DFT results

r²SCANh predicts that Cd₃ZnHg₂O₆ in C2/c (remark: doubtful: it includes the strain energy of another functional's geometry) has an energy relative to the C2/m ordering with 67% unlike pairs of 1.946 meV/atom.